Computed values

ordered Sn0.5Si0.5O2 in P2_1 / GGA-PBEsol / electron effective mass m* 0.59 m_0
RuPdZnPb in P4mm / GGA-PBE / calculated energy gap 0.00 eV